r2SCAN on HSE06 geometries run on m-hafnium oxide, Cd_Hf center, charge -1, spin 1/2, about C1 symmetry, nucleus: O with 2 Hf at 1.98 to 2.04 Å and 1 Cd at 2.15 Å, 2.76 Å from the atom with the most spin (remark: this charge is never the stable one; in a test radical the isotropic part was over 25% off the all-electron value) finished: ¹⁷O A_iso = -13.9 MHz, ¹⁷O dipolar hyperfine coupling T (A∥ = a_iso + 2T) = -8.43 MHz
PBEsol on HSE06 geometries run on rutile GeO2 in P42/mnm, Cu on Ge's site, charge +1, spin 2, about C2v symmetry, nucleus: O with 3 Ge at 1.89 to 1.90 Å, 3.43 Å from the atom with the most spin, mean of 4 alike (remark: not a gapped ground state in this method) finished: ¹⁷O A_iso = -0.18 MHz, ¹⁷O dipolar hyperfine coupling T (A∥ = a_iso + 2T) = -1.46 MHz, quadrupolar coupling constant χ of oxygen-17 = 7.21 MHz, N↑ − N↓ in the atom's Voronoi cell = 0.038 electrons
r2SCAN on HSE06 geometries run on ordered Hf0.5Zr0.5O2 in Pc, Si_Hf–H_i center, polar orthorhombic phase, Hf and Zr in alternate (001) planes, charge 0, spin 1/2, about C1 symmetry, nucleus: O with 1 H at 1.00 Å, 2 Zr at 2.17 to 2.29 Å and 1 Hf at 2.22 Å, 2.81 Å from the atom with the most spin (remark: this charge is never the stable one; in a test radical the isotropic part was over 25% off the all-electron value) finished: ¹⁷O A_iso = -67.6 MHz, ¹⁷O dipolar hyperfine coupling T (A∥ = a_iso + 2T) = -15.4 MHz
DD-PBE0 on HSE06 geometries run on α-quartz silica in P3221, Ga_Si–K_i center, charge +1, spin 1/2, about C1 symmetry, nucleus: O with 2 Si at 1.60 to 1.63 Å, 2.52 Å from the atom with the most spin (remark: HSE06, which gave the structure, may spread the hole too far) finished: ¹⁷O A_iso = -17.2 MHz, ¹⁷O dipolar hyperfine coupling T (A∥ = a_iso + 2T) = -9.22 MHz, quadrupolar coupling constant χ of oxygen-17 = -5.21 MHz, N↑ − N↓ in the atom's Voronoi cell = 0.047 electrons